- Y2Hf2Ir3 [R-3m]: MS2 (remark: doubtful: it includes the strain energy of another functional's geometry) heat of formation -0.83 eV per atom